Calculated properties

When ZrPt2Se6 (space group P-3m1) (-2% uniaxial strain along [1-100]) is calculated with PBE+D3(BJ), the mean transverse normal strain is 0.655 %.
When NaMoS3 (space group Pm-3m) (at 6 GPa) is calculated with RPBE+SOC, the mean density of states in a window of roughly ±0.2 eV centred on EF is 0.502 states/eV per atom.
When BiSe (bismuth monoselenide) (space group P6_3mc) is calculated with GFN1-xTB (tight binding), the structural energy difference relative to the P-3m1 form is 446.6 meV/atom.
When CaCo2CO (space group Fmmm) (at 8 GPa) is calculated with GGA-PBE, the lattice parameter a is 6.951 Å, the unit-cell edge length b is 8.570 Å, the unit cell dimension c is 8.719 Å, the mass density is 4.756 g/cm³, the mean nearest-neighbour (NN) spacing is 1.968 Å and the distance from calcium to the closest atom in its first coordination shell is 2.853 Å.
We ran GGA-PBEsol on GaSr2VO6 (space group P4/mmm) (on the lattice of ScSr2VO6) and found that its mean density of states in a window of roughly ±0.2 eV centred on EF is 0.092 states/eV per atom.
We ran PBE+D3(BJ) on La5Sb3 (space group P6_3/mcm) and found that its volume is 32.2 Å³ per atom.
We ran SCAN on ScInGaN3 (space group P3m1) and found that its calculated minimum direct band gap is 2.224 eV.
We ran LDA on MoSSe (space group P6_3mc) (remark: doubtful: it includes the strain energy of another functional's geometry) and found that its heat of formation is -0.90 eV per atom.